Simulation summary

| Formula | System | Theory | Remark | Effective coordination number (ECN) of titanium | Maximum displacement of titanium atoms from their ideal sites [Å] | Maximum displacement of oxygen atoms from their ideal sites [Å] |
|---|---|---|---|---|---|---|
| Ba4Ti3O10 member of the Ruddlesden-Popper homologous series | stress-free, space group Fmm2 | r2SCAN+rVV10 | not checked against measurements | 5.5 | 0.15 | 0.11 |